Compound  Case  Theory  Remark  d(O–Ti), shortest bond of the O atom [Å]  Charge state of the O atom by Bader charge partitioning [e]
O on N's site in a stack of monoclinic HfO2(010) between TiN(001) electrodes with 3.7 more O per nm²  4.2 Å into the electrode, measured from interface 1, bonded to 6×Ti, 9.4×10¹³/cm²  r2SCAN meta-GGA  one site in one model  2.17  -1.47